We ran r²SCAN+rVV10 on N-doped 2H-MoS2 (P63/mmc) with 2.08% of S sites substituted (7.7×10²⁰ cm⁻³) (bulk layered material, dopants in the neutral charge state, periodically repeated, pristine-host r2SCAN+rVV10 cell parameters, 3m point symmetry at the dopant site) (remark: not checked against measurements) and found that its mean nearest-neighbor distance of N is 2.008 Å, its displacement of N from the lattice site is 0.57 Å and its mean nearest-neighbor distance of the replaced atom in the undoped host is 2.405 Å.